| formula | space group | case | functional | remark | result |
|---|---|---|---|---|---|
| initially bare Si(100), with buckled dimers (p(2×2)), after adsorbing 1.7 HCl per nm² | - | 1.18 nm² cell | r2SCAN+rVV10 | this method missed its lab check on level shifts | vacuum-referenced valence-band maximum (VBM) of the slab -5.50 eV; slab EC relative to the vacuum level -4.79 eV |
| TiAlN2 | I41/amd | F interstitial migration, in its stable configuration F displaces N and occupies its site, along [001], where diffusion is fastest, HF and H2 partial pressures of 1 bar each, dilute limit assumed, compound formation neglected | PBEsol + harmonic transition-state theory on rescaled r2SCAN geometries and vibrations | not checked against measurements; reaching this path from the most stable site may cost more | log₁₀ of the permeability Φ (atoms m⁻¹ s⁻¹) at 100 °C -61.5; log₁₀ of the permeability Φ (atoms m⁻¹ s⁻¹) at 400 °C -26.6; log₁₀ of the permeability Φ (atoms m⁻¹ s⁻¹) at 800 °C -10.3 |
| a shorted capacitor of wurtzite Al0.67Sc0.33N (0001) between Pt(111) electrodes | - | 8 cation planes thick, ordered alloy with zigzag chains of the rarer cation, at +2% biaxial strain, fcc Pt strained to fit the film, abrupt single-domain model | TASK on r2SCAN+rVV10 geometries | the same calculation in r2SCAN+rVV10 missed its lab check; includes any change in the interface's bonding | ferroelectric modulation of the electron barrier height (polarisation away from minus towards the electrode) -0.11 eV |
| low quartz (SiO2) | - | Nb_Si, charge 0, spin 1/2, about C2 symmetry, nucleus: O with 1 Si at 1.61 Å and 1 Nb at 1.89 Å, 1.89 Å from the atom with the most spin, mean of 2 alike | HSE06 | - | isotropic ¹⁷O HFCC 2.06 MHz; ¹⁷O anisotropic hfi parameter (A∥ − a)/2 -7.26 MHz; ¹⁷O quadrupole coupling constant -3.08 MHz; electric field gradient asymmetry parameter 0.67; spin density integrated over the atom's Voronoi cell 0.054 electrons; Np↑ − Np↓ in the atom's PAW sphere 0.021 electrons |
| IrF6* → IrF5* + F* on Ir(111) already carrying 11.6 × 10¹⁴ Al adatoms/cm² | - | surface cell area 1.03 nm² | optB88-vdW//rev-vdW-DF2 | the same calculation in rev-vdW-DF2 missed its lab check on clean surfaces' barriers; the surface itself rearranges; an adsorbed state may be short-lived; it may split as it lands; the search may have missed a lower arrangement of the layer; no saddle was found on the path; further bonds break past the saddle | energy of the highest point on the proposed path relative to the adsorbed reactant 0.00 eV |
| clean Co(0001) | - | reaction C4H9S* → C4H9* + S* at a full inhibitor layer of butanethiol (bound by BuSH → C4H9S* + ½ H2; 6.1 per nm²), 1.47 nm² supercell | transition-state theory on optB88-vdW//r2SCAN+rVV10 | r2SCAN+rVV10 missed its lab check on layers' densities and losses; other bonds change too; the products may lie far above their lowest places | log10(k_rev/s⁻¹) at 250 °C 12.8 |
| CH3N_ads → CH2N_ads + H_ads on silicon-terminated TaSi2(10-12) | - | - | optB88-vdW//rev-vdW-DF2 | not checked against measurements; the surface itself rearranges | ΔEr (each adsorbed species calculated separately) 0.45 eV |
| bare TiN(100) | - | reaction SiMe3(NEt2) → C7H18NSi* + H* (by C-H scission, with the H going to the surface's N; SiMe3(NEt2) = (diethylamino)trimethylsilane), 1.16 nm² cell | r2SCAN+rVV10 | - | length of the new H-N bond in the product 1.03 Å |
| N dangling bond (backed by two Si) with added H near the interface of SiO2 on Si3N4 | - | 5.1 angstroms inside the Si3N4 (amorphous) from interface 1 | HISS | one site in one model; a lower structure may be missing; not checked against measurements | energy change on passivation, atoms exchanged with H2 molecules, Fermi level at midgap of amorphous Si3N4 (negative if exothermic) -1.77 eV |
| amorphous In-Ga-Zn-O (In:Ga:Zn = 2:2:1) | - | O atom (bonded to 3 In and 1 Ga; 2.42 Å from the defect) at interstitial H (charge -1; as H on metal; nearest metals Ga at 1.6 Å, In at 1.9 Å, Ga at 2.7 Å, Zn at 3.1 Å and Ga at 3.2 Å) | r2SCAN | such values missed their lab check; a learned potential made the glass; usually not the lowest form at this charge | C_Q (e²qQ/h) of ¹⁷O 2.10 MHz; quadrupolar asymmetry parameter ηQ 0.53 |
| gas-phase dissociative ionization e⁻ + SiMe3(NiPr2) → SiMe3 + NiPr2⁺ (rearranged) + 2 e⁻ | - | - | r2SCAN-D4//ωB97X-D3(BJ) | not checked against measurements | 0 K thermochemical threshold energy 8.80 eV |
| SnF(OH)2 + F channel of gas-phase SnF2(OH)2 dissociation | - | - | CCSD(T)//ωB97X-D3(BJ) | not checked against measurements | bond dissociation energy (BDE) at 0 K 4.85 eV |
| 180° domain boundary on (21-30) in wurtzite MgS | - | IDB*-type boundary kinked every 2½ cells, advancing by displacement of its kinks, biaxially strained by -3% in the plane normal to the polar axis | LDA on r2SCAN+rVV10 geometries | not checked against measurements | domain wall energy density 130.6 mJ/m²; domain-wall sideways-motion barrier per unit area (entire wall advancing one step) 94.0 mJ/m² |
| AbA/BcB/CaC/AbA/BcB/CaC/AbA-stacked 7-layer WSe2 | - | site letters run upward through the stack, cations lowercase and anions uppercase | LDA | not checked against measurements; the LDA lacks long-range dispersion | interlayer adhesion energy per interface 12.44 meV Å⁻² |
| CH3 on Si-terminated tetragonal MoSi2(112) | - | - | RPBE//rev-vdW-DF2 | the same calculation in rev-vdW-DF2 missed its lab check | E_ads (negative if bound) -2.48 eV; ΔE_form (ref. CH4(g) and H2(g)) -0.11 eV |
| amorphous silicon nitride with 20 at.% incorporated H (SiN:H, simulated as Si44N62H26) | - | one NH3 molecule | PBE0-D3(BJ) on r2SCAN+rVV10 geometries | not checked against measurements; the glass is a bond-switching model; for the intact gas, which may also react with the glass; in some cells a lower path may be missing, or counted from a lower form of the glass | overall diffusion barrier along the optimal minimum-energy path (MEP) through the glass, referenced to the lowest-energy site (5-cell median) 2.58 eV |
| aqueous conversion of [Ta(HPO4)(OH)3(H2O)2] (distorted octahedral, singlet, ligand bound by 1 phosphoryl O, protonated at phosphoryl O) to [Ta(H2PO4)(OH)4(H2O)] (octahedral, singlet, ligand bound by 1 phosphoryl O, protonated at phosphoryl O ×2) | - | balanced by liquid water; ligand, in any protonation state: phosphate | LC-ωPBE-D3(BJ)/SMD//B3LYP-D4 with no outer waters | not checked against measurements | standard Gibbs energy difference (products − reactants) at 25 °C -5.3 kJ mol⁻¹ |
| gaseous NbCl4 | - | 10 Pa in 100 Pa of N2 | unimolecular rate theory on CCSD(T)//PBE0-D3(BJ) | the same calculation in ωB97M-V missed its lab check on main-group rates | log10 of an upper bound on the summed rates of all one-step unimolecular decomposition channels in s⁻¹ at 100 °C -37.8; log10 of an upper bound on the summed rates of all one-step unimolecular decomposition channels in s⁻¹ at 200 °C -26.4; log10 of an upper bound on the summed rates of all one-step unimolecular decomposition channels in s⁻¹ at 300 °C -19.1; log10 of an upper bound on the summed rates of all one-step unimolecular decomposition channels in s⁻¹ at 400 °C -14.2 |
| isolated system of one neutral cadmium atom and one neutral tungsten atom | - | head-on approach along the lowest potential curve found, at the stated c.m. energy | scalar-relativistic CCSD(T) | not checked against measurements; lacks spin-orbit coupling, which matters here | minimum approach distance at an energy of 1 eV 2.254 Å; minimum approach distance at an energy of 3 eV 2.074 Å; minimum approach distance at an energy of 10 eV 1.808 Å; minimum approach distance at an energy of 30 eV 1.526 Å; minimum approach distance at an energy of 100 eV 1.222 Å |
| Cu2TiAl | Fm-3m | - | PBEsol + Boltzmann transport with electron-phonon scattering | the same calculation in r2SCAN missed its lab check | electron-phonon resistivity ρe-ph at T = 295 K 16.2 μΩ-cm; phonon-limited electron mean free path at 295 K, calculated as ρλ divided by the phonon-limited resistivity 6.99 nm |
| 3C-SiC:Sn (F-43m, [Sn] = 1.8×10²¹ cm⁻³, 3.7% of Si sites) | - | without spin-orbit coupling, periodic arrangement of neutral dopant atoms, undoped bulk r2SCAN cell dimensions | HSE06 on r2SCAN geometries | not checked against measurements | Ev(doped) − Ev(undoped) for the lowest sublevel of the split edge -0.550 eV; lowest-sublevel spectral weight of the split valence band edge Ev 9 %; doping-induced shift of the second-lowest VBM-derived level 0.057 eV; spectral weight of the second-lowest sublevel of the split valence band edge 88 % |
| Si2Cl6 adsorbed on Si-terminated NbSi2(10-12) | - | - | detailed balance with unit sticking on optB88-vdW//rev-vdW-DF2 | the same calculation in rev-vdW-DF2 missed its lab check on binding energies | desorption rate constant at 200 °C, log10(k/s⁻¹) 10.6; desorption rate constant at 300 °C, log10(k/s⁻¹) 11.6; desorption rate constant at 400 °C, log10(k/s⁻¹) 12.3 |
| isolated system of one neutral lithium atom and one neutral fluorine atom | - | lowest electronic state found, relative to the separated-atom limit | scalar-relativistic LDA | not checked against measurements | E_int at R = 1.2 Å -4.821 eV |
| (100)-(2×1) Si0.5Ge0.5 with a single Cl on each dimer atom, after trading 3.3 Cl per nm² for F | - | reaction Cl(surface) + 1/2 F2(g) → F(surface) + 1/2 Cl2(g), 1.23 nm² surface cell | HSE06//r2SCAN+rVV10 | r2SCAN+rVV10 missed its lab check on metals; one random arrangement of the alloy | integral reaction energy at this coverage, averaged from zero coverage -2.12 eV |
| rearranged form of bare C54-TiSi2(001), after adsorbing 11.5 Cl per nm² | - | reaction Cl(g) → Cl(surface), 1.57 nm² surface cell | rev-vdW-DF2//r2SCAN+rVV10 | not checked against measurements; a rebuilt layer, which a real surface needn't reach | integral reaction energy at this coverage, averaged from zero coverage -3.49 eV |
| gaseous TaClBr2 | - | name: dibromochlorotantalum | CCSD(T)//ωB97X-D3(BJ) | not checked against measurements | vertical photodetachment energy of the anion 1.85 eV |
| SiBr3 + Cl channel of gas-phase SiClBr3 dissociation | - | - | CCSD(T)//ωB97X-D3(BJ) | not checked against measurements | bond dissociation energy (BDE) at 0 K 4.50 eV |
| an N vacancy in a stack of amorphous SiO2 between TiN(001) electrodes with 1.7 more O per nm² | - | in the electrode's outer plane at interface 1, at a site bonded to 5 Ti, 8.6×10¹³ per cm² | HSE06 | one site in one model; only its sign was checked against measurements | change in electron barrier height, ΔΦB,n (positive = higher EWF) -0.02 eV |
| gas-phase dissociative ionization e⁻ + MoO2MeCl → MoO2Me⁺ + Cl + 2 e⁻ | - | - | ωB97M-V//ωB97X-D3(BJ) | not checked against measurements | 0 K thermochemical threshold energy 13.10 eV |
| unsupported 4-cation-layer (010) slab cleaved from ferroelectric o-ZrO2 (Pca21) | - | top and bottom surfaces each with 2 adsorbed H2O per 27 Å² cell, polar direction c | r2SCAN+rVV10 | not checked against measurements; it may have no barrier to the lower form; only metastable | cation interlayer relaxation Δd_1,2 vs. bulk (counted from the surface inward, top and bottom averaged) -1.6 %; cation interlayer relaxation Δd_2,3 vs. bulk (counted from the surface inward, top and bottom averaged) 0.0 % |
| amorphous InGaZnO4 surface at a coverage of 6.9 OH per nm² | - | O atom (bonded to C, and to Ga of the surface) of intact adsorbed acetic acid, adsorbate coverage of 0.86 per nm² | HSE06 ΔSCF on r2SCAN+rVV10 geometries | its lab check passed, but had no case like this; one small patch, and a learned potential made the glass; the surface is metastable, as it has a lower form | binding energy Eb of the oxygen 1s level with respect to the vacuum level of the surface without adsorbates (calibrated to one measured line) 537.25 eV; O 1s BE shift from the substrate signal 2.71 eV |
| RuAl | Pm-3m | W_Ru | optB86b-vdW on r2SCAN geometries | not checked against measurements | defect formation energy of dissolved W, chemical potentials fixed by bulk W and bulk Ru 1.40 eV |